DFT results

Compound, Symmetry, Method, Result
hexagonal vanadium indium tin carbide V4InSnC2, P-6m2, DFT (r2SCAN), dNN(V–C) 2.03 Å; dNN(V–Sn) 2.85 Å; dNN(V–In) 2.91 Å
tetragonal barium platinum gallium germanide BaPt2GaGe, I4mm, DFT (r2SCAN), Re(ε) at 633 nm -6.8; dielectric loss factor ε″ at 633 nm wavelength 6.9
tetragonal intermetallic CaPdAu6, P4/mmm, DFT (r2SCAN), elastic stiffness C11 147 GPa; elastic stiffness C12 94.2 GPa; elastic stiffness C13 115 GPa; elastic stiffness C33 139 GPa; elastic stiffness C44 19.2 GPa; elastic stiffness C66 5.2 GPa
orthorhombic intermetallic La6RhAg5, Cmmm, DFT (r2SCAN), mean Bader atomic volume of lanthanum 24.2 Å^3; mean Bader atomic volume of rhodium 29.8 Å^3; mean Bader atomic volume of silver 29.3 Å^3
hexagonal intermetallic Ho8CoGa3, P63mc, DFT (r2SCAN), g(EF) 0.050 per eV per atom
monoclinic bismuth mercury nitride BiHgN, C2/m, r2SCAN+rVV10, "ε″ (interband, 3 eV) 11; ε″ (interband, 5 eV) 4.2"
SrAu2In6, P4/mmm, DFT (r2SCAN), Sr 4d partial density of states at the Fermi level per eV per Sr atom 0.39; Au 5d partial density of states at the Fermi level per eV per Au atom 0.072; In 5s partial density of states at the Fermi level per eV per In atom 0.12; In 5p partial density of states at the Fermi level per eV per In atom 0.38
CaLaCuSn, F-43m, DFT (r2SCAN), Fermi-level DOS including spin-orbit effects 0.29 per eV per atom
KNaPb2Br6, R3, r2SCAN+rVV10, mean Bader effective charge QB of K 0.84 e; mean Bader effective charge QB of Na 0.88 e; mean Bader effective charge QB of Pb 1.21 e; mean Bader effective charge QB of Br -0.69 e
KTlReBr6, P-31c, r2SCAN+rVV10, magnetization M 0.00 Bohr magnetons per atom
orthorhombic W6B4C, Pbam, DFT (r2SCAN), mean Bader atomic volume of tungsten 12.9 Å^3; mean Bader atomic volume of boron 8.6 Å^3; mean Bader atomic volume of carbon 8.8 Å^3
monoclinic intermetallic Ba2Pt2InSn3, Cm, DFT (r2SCAN), occupation n_5p per In atom 2.3; mean energy of the filled indium 5p states measured from the Fermi level -2.79 eV; occupation n_5s per Sn atom 1.6; mean energy of the filled tin 5s states measured from the Fermi level -7.30 eV; occupation n_5p per Sn atom 3.0; mean energy of the filled tin 5p states measured from the Fermi level -2.87 eV
AcBeAlO4, I-4, hybrid DFT (HSE06), calculated direct band gap 5.71 eV; calculated band gap with SOC 5.54 eV; calculated lowest direct energy gap with spin–orbit effects 5.54 eV
monoclinic Cu3MnSe2S2, C2, DFT (r2SCAN), modulus of rigidity 15.8 GPa; Young's modulus of elasticity 44.1 GPa; Poisson's ratio 0.40; D_calc 5.01 g cm⁻³; bulk modulus 71.8 GPa; universal elastic anisotropy index 1.0
monoclinic manganese antimonide MnSb4, C2/m, r2SCAN+rVV10, manganese electric field gradient (Vzz) -2.26 ×10²¹ V/m²; electric field gradient asymmetry η at the manganese nucleus 0.73; Mn quadrupolar coupling constant CQ (absolute value) 18.0 MHz; highest pure quadrupole resonance frequency of manganese 4.98 MHz
monoclinic intermetallic LaRuAl11, C2/m, DFT (r2SCAN), ωp 4.96 eV; RMS Fermi velocity 6.58 ×10⁵ m/s; ρλ 14.4 ×10⁻¹⁶ Ω m²; minimum unscreened plasma frequency 3.92 eV; largest principal plasma frequency 5.70 eV; product of resistivity and electron mean free path along the most favourable axis 11.1 ×10⁻¹⁶ Ω m²
rhombohedral scandium molybdenum carbide Sc12MoC7, R-3, DFT (r2SCAN), Sc 3d partial density of states at the Fermi level per eV per Sc atom 0.61; Mo 4d partial density of states at the Fermi level per eV per Mo atom 0.89; C 2p partial density of states at the Fermi level per eV per C atom 0.12
tetragonal intermetallic Ti4Ru5In, P4/mmm, DFT (r2SCAN), mean Bader effective charge QB of Ti 1.46 e; mean Bader effective charge QB of Ru -1.25 e; mean Bader effective charge QB of In 0.44 e
Ti8IrPd3, P4/mmm, DFT (r2SCAN), bulk modulus K 161 GPa
Y5Ru4Ag, P4/mmm, DFT (r2SCAN), "L* 74; CIELAB a* (+ red, − green) -3; b* value 9; C* value in CIELAB color space 9"
Pt2In14Ga3O8F15, R-3, DFT (r2SCAN), effective mass of holes in the a–b plane 5.1 m0
orthorhombic intermetallic MgPdIn4, Cmcm, DFT (r2SCAN), ωp 4.92 eV; RMS Fermi velocity 8.86 ×10⁵ m/s; ρλ 19.1 ×10⁻¹⁶ Ω m²; minimum unscreened plasma frequency 4.08 eV; largest principal plasma frequency 5.82 eV; product of resistivity and electron mean free path along the most favourable axis 14.5 ×10⁻¹⁶ Ω m²
rhombohedral intermetallic Sc4Zn2InGa, R-3m, DFT (r2SCAN), formation energy from the elements -0.51 eV atom⁻¹
rhombohedral manganese titanium oxide Mn3TiO8, R-3m, r2SCAN+U+rVV10 shifted to the HSE06 gap, "E_onset (direct absorption, α = 1/μm) 3.48 eV; calculated onset–gap separation (E_onset − E_gap) 0.25 eV; E_onset (direct absorption, α = 10/μm) 3.69 eV; direct optical absorption coefficient α at λ = 589 nm 0.00 per μm; limiting efficiency of a 0.5-micrometre-thick solar cell based on the direct absorption spectrum 1.5 %"